First-principles data

monoclinic Hf0.25Zr0.75O2, space group P21/c, doped with calcium (3.12% of cation sites) and containing 1.56% compensating oxygen vacancies, σ = 0, single SQS configuration, Zr24Hf7CaO63
functional: DFT (LDA)
⟨ε^S⟩, static relative permittivity: 18.7
lowest principal static κ at fixed strain: 15.5
median principal value of the static relative permittivity tensor, constant strain: 19.6
largest principal static relative permittivity ε^S: 21.2